Computed values

| crystal | symmetry | system | theory | result |
|---|---|---|---|---|
| tetragonal AgZnInTe₃ | I-42d | carriers: electrons | HSE06 | smallest HSE06 direct gap between the first and second conduction bands near the band edge (up to 5 eV) 0.91 eV |
| tetragonal AgInSnS₄ | P4₁22 | carriers: both | HSE06 | smallest HSE06 direct gap between the first and second conduction bands near the band edge (up to 5 eV) 0.39 eV; smallest eigenvalue of the HSE06 hole effective mass tensor 0.87 m₀; m_h* in the heaviest direction (HSE06) 0.91 m₀; assured m*_DOS,h (HSE06) 2.08 m₀; hole Fermi surface complexity factor (HSE06) 10.1; assured p-type complexity factor at the HSE06 level 4.0 |
| tetragonal Ga₄SnSb₂Te | I-42m | - | HSE06 | smallest HSE06 direct gap between the first and second conduction bands near the band edge (up to 5 eV) 0.12 eV |
| half-Heusler TiPtGe | F-43m | - | HSE06 | smallest HSE06 direct gap between the first and second conduction bands near the band edge (up to 5 eV) 0.02 eV |
| tetragonal MgSnP₂ | I-42d | - | HSE06 | smallest HSE06 direct gap between the first and second conduction bands near the band edge (up to 5 eV) 0.07 eV |
| cubic Tl₂PtCl₆ | Fm-3m | - | HSE06 | smallest HSE06 direct gap between the first and second conduction bands near the band edge (up to 5 eV) 1.00 eV |
| monoclinic Al₂Ge₂O₇ | C2/c | - | HSE06 | smallest HSE06 direct gap between the first and second conduction bands near the band edge (up to 5 eV) 1.97 eV |
| TlSnI3 | Cmcm | - | HSE06 | smallest HSE06 direct gap between the first and second conduction bands near the band edge (up to 5 eV) 0.36 eV |
| orthorhombic In₅Se₅Br | Pmn2₁ | - | HSE06 | smallest HSE06 direct gap between the first and second conduction bands near the band edge (up to 5 eV) 0.00 eV |
| tetragonal Tl₂HgSnS₄ | I-42m | - | HSE06 | smallest HSE06 direct gap between the first and second conduction bands near the band edge (up to 5 eV) 1.53 eV |